Ir₂AuTe₄ [No. 227] by r2SCAN+rVV10 => volume-specific absorption cross-section σ_abs/V of a small sphere in H₂O (400–700 nm) 12 μm²/μm³, volume-specific absorption cross-section σ_abs/V of a small sphere in H₂O (700–1350 nm) 5.4 μm²/μm³
AlAg₂PdSc₄ [No. 166] by DFT-r2SCAN => volume-specific absorption cross-section σ_abs/V of a small sphere in H₂O (400–700 nm) 24 μm²/μm³, volume-specific absorption cross-section σ_abs/V of a small sphere in H₂O (700–1350 nm) 8.9 μm²/μm³
BiPd₃ [No. 194] by DFT-r2SCAN => volume-specific absorption cross-section σ_abs/V of a small sphere in H₂O (400–700 nm) 16 μm²/μm³, volume-specific absorption cross-section σ_abs/V of a small sphere in H₂O (700–1350 nm) 4.2 μm²/μm³
Ga₄Au₃Cu₄ [No. 1] by DFT-r2SCAN => volume-specific absorption cross-section σ_abs/V of a small sphere in H₂O (400–700 nm) 17 μm²/μm³, volume-specific absorption cross-section σ_abs/V of a small sphere in H₂O (700–1350 nm) 1.7 μm²/μm³
AgLa₂O₄ [No. 139] by DFT-r2SCAN => volume-specific absorption cross-section σ_abs/V of a small sphere in H₂O (400–700 nm) 4.2 μm²/μm³, volume-specific absorption cross-section σ_abs/V of a small sphere in H₂O (700–1350 nm) 27 μm²/μm³
MnFeCo2 [P4/mmm] by DFT-r2SCAN => volume-specific absorption cross-section σ_abs/V of a small sphere in H₂O (400–700 nm) 11 μm²/μm³, volume-specific absorption cross-section σ_abs/V of a small sphere in H₂O (700–1350 nm) 5.0 μm²/μm³
YFeSb2 [P4/nmm] by DFT-r2SCAN => volume-specific absorption cross-section σ_abs/V of a small sphere in H₂O (400–700 nm) 15 μm²/μm³, volume-specific absorption cross-section σ_abs/V of a small sphere in H₂O (700–1350 nm) 5.8 μm²/μm³
AuCu₂Pt₃ [No. 70] by DFT-r2SCAN => volume-specific absorption cross-section σ_abs/V of a small sphere in H₂O (400–700 nm) 16 μm²/μm³, volume-specific absorption cross-section σ_abs/V of a small sphere in H₂O (700–1350 nm) 2.9 μm²/μm³
BiAu₁₀Ca [No. 47] by DFT-r2SCAN => volume-specific absorption cross-section σ_abs/V of a small sphere in H₂O (400–700 nm) 23 μm²/μm³, volume-specific absorption cross-section σ_abs/V of a small sphere in H₂O (700–1350 nm) 4.2 μm²/μm³
Sc3PdPtIn3 [P-6] by DFT-r2SCAN => volume-specific absorption cross-section σ_abs/V of a small sphere in H₂O (400–700 nm) 18 μm²/μm³, volume-specific absorption cross-section σ_abs/V of a small sphere in H₂O (700–1350 nm) 4.1 μm²/μm³
TaIrSi [P21/m] by DFT-r2SCAN => volume-specific absorption cross-section σ_abs/V of a small sphere in H₂O (400–700 nm) 9.8 μm²/μm³, volume-specific absorption cross-section σ_abs/V of a small sphere in H₂O (700–1350 nm) 3.1 μm²/μm³
Pt₃Y₈PTe₄ [No. 166] by r2SCAN+rVV10 => volume-specific absorption cross-section σ_abs/V of a small sphere in H₂O (400–700 nm) 9.0 μm²/μm³, volume-specific absorption cross-section σ_abs/V of a small sphere in H₂O (700–1350 nm) 16 μm²/μm³
InCuSc₂ [No. 225] by DFT-r2SCAN => volume-specific absorption cross-section σ_abs/V of a small sphere in H₂O (400–700 nm) 18 μm²/μm³, volume-specific absorption cross-section σ_abs/V of a small sphere in H₂O (700–1350 nm) 7.3 μm²/μm³
Al₄InRh₅ [No. 123] by DFT-r2SCAN => volume-specific absorption cross-section σ_abs/V of a small sphere in H₂O (400–700 nm) 19 μm²/μm³, volume-specific absorption cross-section σ_abs/V of a small sphere in H₂O (700–1350 nm) 6.0 μm²/μm³
InGa2Sn2 [P4/mbm] by DFT-r2SCAN => volume-specific absorption cross-section σ_abs/V of a small sphere in H₂O (400–700 nm) 4.2 μm²/μm³, volume-specific absorption cross-section σ_abs/V of a small sphere in H₂O (700–1350 nm) 1.3 μm²/μm³
Nb₁₀Ge₆N [No. 162] by DFT-r2SCAN => volume-specific absorption cross-section σ_abs/V of a small sphere in H₂O (400–700 nm) 14 μm²/μm³, volume-specific absorption cross-section σ_abs/V of a small sphere in H₂O (700–1350 nm) 4.5 μm²/μm³
GaAu₄Cu₂Sb [No. 166] by DFT-r2SCAN => volume-specific absorption cross-section σ_abs/V of a small sphere in H₂O (400–700 nm) 15 μm²/μm³, volume-specific absorption cross-section σ_abs/V of a small sphere in H₂O (700–1350 nm) 3.1 μm²/μm³
Ta3MoCr8 [P3m1] by DFT-r2SCAN => volume-specific absorption cross-section σ_abs/V of a small sphere in H₂O (400–700 nm) 7.5 μm²/μm³, volume-specific absorption cross-section σ_abs/V of a small sphere in H₂O (700–1350 nm) 3.2 μm²/μm³
Ba2AgS2I2 [I4/mmm] by r2SCAN+rVV10 => volume-specific absorption cross-section σ_abs/V of a small sphere in H₂O (400–700 nm) 8.1 μm²/μm³, volume-specific absorption cross-section σ_abs/V of a small sphere in H₂O (700–1350 nm) 9.5 μm²/μm³
AuPtNi [No. 107] by DFT-r2SCAN => volume-specific absorption cross-section σ_abs/V of a small sphere in H₂O (400–700 nm) 15 μm²/μm³, volume-specific absorption cross-section σ_abs/V of a small sphere in H₂O (700–1350 nm) 3.1 μm²/μm³
Ga₄PtIr₃Ca₂ [No. 115] by DFT-r2SCAN => volume-specific absorption cross-section σ_abs/V of a small sphere in H₂O (400–700 nm) 17 μm²/μm³, volume-specific absorption cross-section σ_abs/V of a small sphere in H₂O (700–1350 nm) 4.9 μm²/μm³
BiGa₃Au₄Sr₂ [No. 115] by DFT-r2SCAN => volume-specific absorption cross-section σ_abs/V of a small sphere in H₂O (400–700 nm) 23 μm²/μm³, volume-specific absorption cross-section σ_abs/V of a small sphere in H₂O (700–1350 nm) 5.0 μm²/μm³
PtNiMn₆ [No. 123] by DFT-r2SCAN => volume-specific absorption cross-section σ_abs/V of a small sphere in H₂O (400–700 nm) 11 μm²/μm³, volume-specific absorption cross-section σ_abs/V of a small sphere in H₂O (700–1350 nm) 4.7 μm²/μm³
Zn₃IrCa [No. 63] by DFT-r2SCAN => volume-specific absorption cross-section σ_abs/V of a small sphere in H₂O (400–700 nm) 20 μm²/μm³, volume-specific absorption cross-section σ_abs/V of a small sphere in H₂O (700–1350 nm) 6.6 μm²/μm³
PdRhRu [No. 129] by DFT-r2SCAN => volume-specific absorption cross-section σ_abs/V of a small sphere in H₂O (400–700 nm) 7.1 μm²/μm³, volume-specific absorption cross-section σ_abs/V of a small sphere in H₂O (700–1350 nm) 1.5 μm²/μm³
Rh₄MgCa₂Sb₃ [No. 115] by DFT-r2SCAN => volume-specific absorption cross-section σ_abs/V of a small sphere in H₂O (400–700 nm) 25 μm²/μm³, volume-specific absorption cross-section σ_abs/V of a small sphere in H₂O (700–1350 nm) 6.0 μm²/μm³
Sc₈C₃O [No. 166] by DFT-r2SCAN => volume-specific absorption cross-section σ_abs/V of a small sphere in H₂O (400–700 nm) 21 μm²/μm³, volume-specific absorption cross-section σ_abs/V of a small sphere in H₂O (700–1350 nm) 8.0 μm²/μm³
cubic Laves phase Fe₂Yb [No. 227] by DFT-r2SCAN => volume-specific absorption cross-section σ_abs/V of a small sphere in H₂O (400–700 nm) 17 μm²/μm³, volume-specific absorption cross-section σ_abs/V of a small sphere in H₂O (700–1350 nm) 4.8 μm²/μm³
SrZn2Ga3 [P6/mmm] by DFT-r2SCAN => volume-specific absorption cross-section σ_abs/V of a small sphere in H₂O (400–700 nm) 11 μm²/μm³, volume-specific absorption cross-section σ_abs/V of a small sphere in H₂O (700–1350 nm) 3.6 μm²/μm³
PdMg₄Ba [No. 51] by DFT-r2SCAN => volume-specific absorption cross-section σ_abs/V of a small sphere in H₂O (400–700 nm) 27 μm²/μm³, volume-specific absorption cross-section σ_abs/V of a small sphere in H₂O (700–1350 nm) 5.1 μm²/μm³
InRh₆La₁₂ [No. 204] by DFT-r2SCAN => volume-specific absorption cross-section σ_abs/V of a small sphere in H₂O (400–700 nm) 18 μm²/μm³, volume-specific absorption cross-section σ_abs/V of a small sphere in H₂O (700–1350 nm) 4.7 μm²/μm³
Au6GaSn [R-3] by DFT-r2SCAN => volume-specific absorption cross-section σ_abs/V of a small sphere in H₂O (400–700 nm) 15 μm²/μm³, volume-specific absorption cross-section σ_abs/V of a small sphere in H₂O (700–1350 nm) 3.4 μm²/μm³